Simulation summary

BaInY (P4/nmm) by DFT (r2SCAN) => reflectance at 450 nm 45 %, reflectance at 550 nm 48 %, reflectance at 633 nm 48 %, reflectance at 650 nm 49 %
CuTiZn (P4/nmm) by DFT (r2SCAN) => reflectance at 450 nm 60 %, reflectance at 550 nm 67 %, reflectance at 633 nm 66 %, reflectance at 650 nm 65 %